First-principles data

According to r2SCAN, SrSn3S4 in R-3m has a crystal density of 4.64 g/cm^3, a decomposition energy ΔE_d (compound minus competing phases) of 106 meV/atom and a cohesive energy E_c of 3.80 eV per atom.
According to r2SCAN, K3Pt4Pb4 in I-43m has a crystal density of 9.53 g/cm^3, a decomposition energy ΔE_d (compound minus competing phases) of 39 meV/atom, a cohesive energy E_c of 3.64 eV per atom and a density of states at the Fermi energy of 0.30 per eV per atom.
At the r2SCAN level, κ-Co3AlC in Pm-3m shows a crystal density of 6.97 g/cm^3, a decomposition energy ΔE_d (compound minus competing phases) of 112 meV/atom, a cohesive energy E_c of 5.18 eV per atom and a density of states at the Fermi energy of 0.35 per eV per atom.
According to r2SCAN, ThPt3B in P4mm has a crystal density of 16.50 g/cm^3, a decomposition energy ΔE_d (compound minus competing phases) of -28 meV/atom, a cohesive energy E_c of 6.83 eV per atom and a density of states at the Fermi energy of 0.51 per eV per atom.